First-principles data

Compound & Symmetry & System & Functional & Remark & Result & lab value \\
\hline
barium titanium selenide BaTiSe3 & Amm2, #38 & - & MACE-MPA-0 (machine-learned potential) & - & bulk modulus 39 GPa & - \\
lithium manganese oxide LiMnO2 & Pmmn, #59 & +1.5% biaxial strain in the (010) plane & HSE & - & net magnetic moment 0.0 μB per atom & - \\
BaNb2V2O11 & R-3m & - & GGA-PBEsol & - & calculated band gap 2.1 eV & - \\
WNbS3Se & Cm, #8 & - & DFT-LDA & doubtful: it includes the strain energy of another functional's geometry & formation energy -1.2 eV per atom & - \\
gallium aluminum oxide GaAl3O6 & R3, #146 & +3% shear strain between [11-20] and [1-100] & GGA-PBEsol & - & energy relative to the unstrained cell 3.516 meV/atom; shear stress 4.242 GPa & - \\
zirconium cobalt germanide ZrCo6Ge6 & P6/mmm, #191 & - & r²SCAN & - & density of states within about 0.4 eV of the Fermi level 0.559 states/eV per atom & - \\
hexagonal Ge2Sb2Te5 & P-3m1 & - & GW (G0W0@PBE) & - & calculated smallest direct gap 0.505 eV & optical gap 0.5 eV (hexagonal) \\
PbSnSTe & R3m, #160 & -1% biaxial strain in the (0001) plane & GGA-PBEsol & - & calculated band gap 0.0 eV & - \\